Computed values

We ran DFT (r2SCAN) on N in an interstitial position (N_i) in cubic Al8SbAs7 in #216 (ordered alloy) and found that its Bader charge of the N atom in charge state +1 is -2.01 e, its Bader charge of the N atom in charge state 0 is -2.01 e and its Bader charge of the N atom in charge state -3 is -2.47 e. We ran DD-r2SCAN on an O vacancy (VO) in theta-Al2O3 (O sublattice position coordinated by 3 Al atoms, mean separation 1.79 Å, total spin magnetization 0 μB (charge state 0), 1 μB (charge state -1)) (remark: such values missed their lab check) and found that its relaxation energy in charge state 0, from the equilibrium geometry of charge state -1 is 1.33 eV, its dimensionless Huang–Rhys coupling constant S for the defect relaxing in charge state 0 from its charge -1 geometry is 20, its effective vibrational energy ħΩ of the charge 0 state along the 0/-1 configuration coordinate is 60 meV, its relaxation energy in charge state -1, from the equilibrium geometry of charge state 0 is 1.28 eV, its dimensionless Huang–Rhys coupling constant S for the defect relaxing in charge state -1 from its charge 0 geometry is 19 and its effective vibrational energy ħΩ of the charge -1 state along the 0/-1 configuration coordinate is 61 meV. We ran LAK ΔSCF on r2SCAN geometries on a Zn atom (neighbours O at 1.90, 1.94 and 2.07 Å; H at 1.74 Å; nearest metal Ga at 3.18 Å; 1.74 Å from the defect) at an O vacancy holding one H (charge +1; as H on metal; the missing O was bonded to 1 In, 1 Ga and 1 Zn; nearest metals Zn at 1.8 Å, In at 2.0 Å, Ga at 2.5 Å, Ga at 3.3 Å and In at 3.7 Å) in amorphous InGaZnO4 cooled from the melt at 3 K/ps (remark: not checked against measurements; a learned potential made the glass; without the cell's charged background, about 0.2 eV higher per unit of positive charge) and found that its E_B(Zn 2p) − ⟨E_B(Zn 2p, defect-free film)⟩ is 0.50 eV. When a Pca2_1 ZrO2 (001) slab in vacuum (6 cation layers) (polar axis ∥ c, per 1×2 cell of 53 Å²: 2 OH⁻ on the positive face, 2 H⁺ on the negative face, 2 Sm-for-Zr substitutions, 1 O vacancy, with Sm in the surface cation layer at the positive end of the polarization) is calculated with one-shot HSE06 on r2SCAN+rVV10 orbitals and geometries (remark: the same calculation in r2SCAN+rVV10 missed its lab check; includes a lasting rearrangement of the host; the doped film is only metastable with the dopants in the middle; includes a rearrangement of a face with the dopants in the middle), the Sm segregation energy relative to the central layer of the film, negative for favorable segregation is -0.284 eV per Sm. When rearranged fluorinated hex-La2O3(0001) carrying F and 1.7 adsorbed HF per nm² (A = 1.20 nm² per surface cell) is calculated with r2SCAN+rVV10 (remark: a rebuilt layer, which a real surface needn't reach), the mean Bader charge of added H bonded to 1 O is 0.56 e and the mean H-O bond length for added H bonded to 1 O is 0.963 Å. When a complex of an O vacancy and Ba substituting for Hf (VO–BaHf) in baddeleyite-type HfO2 (charge +1, spin 1/2, on the O site with 3 Hf at a mean 2.08 Å, about C1 symmetry, nucleus: O with 2 Hf at 2.07 to 2.25 Å, 1 O at 2.31 Å and 1 Ba at 2.42 Å, with the most spin) is calculated with hybrid DFT (HSE06) (remark: this charge is never the stable one), the ¹⁷O HFC principal value A_ii (lowest in magnitude) is 49.1 MHz, the ¹⁷O principal hyperfine coupling constant (middle by magnitude) is 49.4 MHz, the ¹⁷O principal hyperfine coupling constant (largest in magnitude) is -275 MHz and the core correction A_1c to the ¹⁷O Fermi-contact hyperfine coupling is 92.4 MHz. When the reaction Si2Cl6* → 2 SiCl3* on Si-terminated Mo3Si(110) precovered with 3.0 N(CH3)2 per nm² (lateral cell area: 1.35 nm²) is calculated with RPBE//rev-vdW-DF2 (remark: the layer rearranges into a higher form than its reference, and a lower one may exist; no saddle was found on the path; the reactant is unbound in this method, so this means little), the energy barrier of the proposed pathway from the adsorbed reactant is 3.22 eV. When cubic Co in #225 ((111)[11-2] shear loading, all other σ_ij = 0) is calculated with DFT (PBEsol), the strain energy at 1.4% shear strain is 0.6 meV per atom, the strain energy at 3.5% shear strain is 3.4 meV per atom and the strain energy at 7% shear strain is 12.1 meV per atom.